Simulation summary

Compound & Space group & System & Theory & Remark & Result & measured \\
\hline
V$_2$CGe (11-20) & R3m & film 7.4 angstroms in thickness & HSE06 hybrid DFT & - & computed energy band gap 0.00 eV & bulk V2CGe (MAX phase, P63/mmc): band gap 0 eV (a metal, no gap) \\
InAl3P3As & Amm2 & Sb substituting for P (next to 3 Al and 1 In), 1 in 12 & DFT (PBEsol) & - & computed maximum gap around the Fermi energy 0.898 eV; computed energy gap between occupied and unoccupied states 0.898 eV & - \\
Pt-Au-Ag compound PtAuAg$_2$ & P-6m2 & (11-20) face, film 7.0 angstroms in thickness & MS-PBEl & doubtful: it includes the strain energy of another functional's geometry & specific surface energy 1.22 J m-2 & - \\
CaZrCu2 & P4/mmm & neutral Cu-on-Zr antisite, 32-atom cell, from the pure elements & PET-MAD-S 1.6 (machine-learned potential) & - & formation energy E$_f$ 1.09 eV & - \\
YC (yttrium monocarbide) & C2/m & neutral vacancy on the Y sublattice (VY) (5-fold site), simulation box of 24 atoms & r2SCAN+rVV10 & - & DOS within ~0.4 eV of E$_F$ 0.489 states/eV per atom & - \\
BaPd2Ge & R-3m & - & rMS-RPBEl & - & DOS within ~0.2 eV of E$_F$ 0.577 states/eV per atom; mean magnitude of the group velocity on the Fermi surface 5.759 10⁵ m/s & - \\
Pt-Al compound Pt$_5$Al & C2/m & (100) face, film 17.2 angstroms in thickness & MEAM (force field) & - & specific surface energy 2.32 J m-2 & - \\
VWN$_2$ (vanadium tungsten nitride) & P3m1 & - & HSE06 hybrid DFT & - & DOS within ~0.4 eV of E$_F$ 0.340 states/eV per atom & - \\
Sr-Ca-Au compound SrCa$_2$Au$_3$ & P4/mmm & (101) face, film 10.3 angstroms in thickness & r2SCAN+SOC & - & WF 2.99 eV & - \\
Co-Pt compound Co$_2$Pt & I4/mmm & (110) face, film 7.4 angstroms in thickness & r2SCAN meta-GGA & - & specific surface energy 2.23 J m-2 & - \\
Y3CuSiSe7 & P63 & neutral Y vacancy, 24-atom cell & r2SCAN meta-GGA & - & mean outward displacement of first-shell atoms from the defect site 0.033 Å; maximum host-atom displacement 0.213 Å & - \\
BeHgS2 & R3m & (11-20) surface, 3.7 Å film & HSE12 & - & electron affinity 3.30 eV & - \\
NiF3 & R-3 & (11-20) surface, 12.0 Å film & r2SCAN meta-GGA & - & WF 8.67 eV & - \\
CeTiGe (cerium titanium germanide) & P4/nmm & (100) face, film 4.0 angstroms in thickness & r2SCAN meta-GGA & doubtful: the cell isn't fully relaxed & DOS within ~0.2 eV of E$_F$ 0.857 states/eV per atom; spin polarization ratio near the Fermi energy -7.97 %; largest local spin magnetic moment μ$_{spin}$ 1.115 μ_B & - \\
ScGa4Al3N8 & Cm & neutral Ga vacancy (site 4 of 4), 32-atom cell & DFT-LDA & - & computed maximum gap around the Fermi energy 1.718 eV; computed energy gap between occupied and unoccupied states 0.179 eV & - \\
WMoCu2Al8 & P312 & Ga substituting for Al (next to 6 Al, 3 Cu and 3 W), 1 in 24 & DFT (PBEsol) & - & DOS within ~0.4 eV of E$_F$ 0.569 states/eV per atom & - \\
KLi$_2$Sb (potassium lithium antimonide) & Pmmn & - & r2SCAN meta-GGA & - & ΔH$_f$ -0.69 eV atom⁻¹ & - \\
V-Fe compound V$_2$Fe & P-3m1 & (11-20) face, film 8.1 angstroms in thickness & HISS & - & WF 4.90 eV & - \\
Ta-Mo compound Ta$_2$Mo$_9$ & P-1 & (100) face, film 15.5 angstroms in thickness & HISS+SOC & - & computed energy band gap 0.00 eV & - \\
ordered Si$_{0.5}$Sn$_{0.5}$ & C2 & Bi replacing Sn (BiSn) (site 3 of 5), substituted fraction x = 1/15 & SevenNet-l3i5 (machine-learned potential) & - & substitutional energy 0.52 eV & - \\
Sr-Ni-In compound SrNi$_4$In$_2$ & I4/mcm & (100) face, film 7.8 angstroms in thickness & r2SCAN meta-GGA & - & WF 4.27 eV & - \\
Ra2CdBi2 & C2/c & Li substituting for Cd, 1 in 6 & r2SCAN+SOC & doubtful: it includes the strain energy of another functional's geometry & substitutional energy -0.68 eV & - \\
Ti$_3$ZnO (titanium zinc oxide) & Cmcm & neutral vacancy on the Ti sublattice (VTi) (site 2 of 2), simulation box of 30 atoms & r2SCAN meta-GGA & - & DOS within ~0.4 eV of E$_F$ 0.688 states/eV per atom & - \\
TaNb$_5$As$_2$P$_4$ & P1 & neutral antisite P on the Ta sublattice (PTa), 48-site supercell, all Δμ = 0 relative to the elemental phases & DFT (PBEsol) & - & formation energy E$_f$ 4.13 eV & - \\